DFT results

MnFe3Ni12 (P4/mmm) by r2SCAN => net magnetic moment μ 1.35 μ_B/atom
Pt2Al3 (P-3m1), uniaxial strain ∥ [11-20]: +2% by BLYP => average DOS within approximately ±0.2 eV of the Fermi level 0.178 states/eV per atom
Al3B2As5 (Imm2) by HSE06 => density 4.210 g/cm³, mean nearest-neighbor separation 2.207 Å, a 3.711 Å, unit cell dimension b 18.67 Å, lattice constant c 5.431 Å, avg. NN distance at the Al site (4 neighbors) 2.430 Å
MnFe5Al4 (P4/mmm) by MACE-MPA-0 (machine-learned potential) => lowest zone-center optical phonon frequency (negative if imaginary) 98.80 cm⁻¹
La4BiS7 (P-4m2), pressurized to 1 GPa by OFR2 => computed band-gap energy 0.00 eV
Sr2Ni6Sn (C2/m), uniaxial strain ∥ [100]: +0.5% by PBEsol => atomic volume 16.3 Å³/atom
CdInPS (R3m) by RPA@r²SCAN => enthalpy of formation -0.57 eV/atom
HfCrN (P4/nmm) by r2SCAN => bulk modulus B 265 GPa